Calculated properties

compound & symmetry & system & method & remark & segregation energy per Zr atom from the bulk to the relaxed fracture surface (negative for an embrittler) [eV] & relative change in relaxed work of separation with respect to the pure crystal [%] \\
\hline
iridium (Ir) & Fm$\bar{3}$m & (111) cleavage through a layer of substitutional Zr on Ir sites, zirconium sheet concentration 3.91/nm², equivalent to 1 in every 4 primitive planar cells, neutral supercell, split at an interlayer distance of 2.22 Å & RPBE on rescaled r2SCAN geometries & the same calculation in r2SCAN missed its lab check & -0.22 & -3.3 \\